Computed values

Compound; Symmetry; Case; Theory; Remark; Net spin moment of the cell [μB]; Largest spin moment on one atom [μB]
monoclinic As2Se3; C2/m, No. 12; substitutional Ti impurity at the As site (TiAs) (6-fold site), 12.5% Ti doping; optB88-vdW; doubtful: the moment doesn't fit the electron count, so bands are partly filled on this k-mesh; 0.720; 0.573